DFT results

When the (100) surface of rutile HfO2 [P42/mnm] (12.1 Å film) is calculated with SCAN (remark: doubtful: it includes the strain energy of another functional's geometry), the surface energy σ is 1.5 J m⁻². We ran WC on the (11-20) surface of Si2CGe [R3m] (5.2 Å film) (remark: doubtful: it includes the strain energy of another functional's geometry) and found that its surface energy σ is 0.9 J m⁻². We ran PET-OMat-S (machine-learned potential) on the (010) surface of TiTaGe2 [Amm2, orthorhombic] (film thickness 6.0 Å) (remark: doubtful) and found that its surface energy σ is 1.4 J m⁻². When the (10-10) surface of Cd3Hg3S3TeSe2 [P31m, trigonal] (film thickness 6.4 Å) is calculated with PBEsol, the surface energy σ is 0.3 J m⁻². When the (111) surface of Ir2P [Fm-3m] (9.7 Å film) is calculated with PET-OMat-S (machine-learned potential), the surface energy σ is 1.9 J m⁻². When the (100) surface of W5Mo2 [Fmmm, orthorhombic] (film thickness 4.8 Å) is calculated with EAM (force field), the surface energy σ is 2.8 J m⁻². When the (110) surface of gallium monoarsenide (GaAs) (film thickness 12.1 Å) is calculated with WC, the surface energy σ is 0.7 J m⁻². Experiment gives it a surface energy of 0.86 J/m² (zinc-blende, (110) face). When the (10-10) surface of wurtzite zinc telluride [P63mc, hexagonal] (film thickness 11.3 Å) is calculated with PBE, the surface energy σ is 0.2 J m⁻². Measurements on ZnTe (F-43m) find a surface energy of 0.56 J/m² ((110) face, fracture energy, fracture experiments). We ran PBEsol on the (100) surface of HfZrSe4 [I-4m2] (10.5 Å film) and found that its surface energy σ is 0.3 J m⁻². We ran SevenNet-l3i5 (machine-learned potential) on the (11-20) surface of w-boron nitride (film thickness 6.4 Å) and found that its surface energy σ is 2.0 J m⁻². We ran SevenNet-0+D3(BJ) (machine-learned potential) on the (101) surface of ZrO2 [P42/nmc] (14.7 Å film) and found that its surface energy σ is 1.3 J m⁻². In experiments on ZrO2 (tetragonal, P42/nmc), the mean surface energy is 0.9 J/m² (powder, nanostructure, surface enthalpy, nanocrystalline, area from XRD crystallite size, oxide melt solution calorimetry). We ran PBEsol on the (11-20) surface of PdNiIn3 [P3m1, trigonal] (film thickness 4.4 Å) and found that its surface energy σ is 1.0 J m⁻².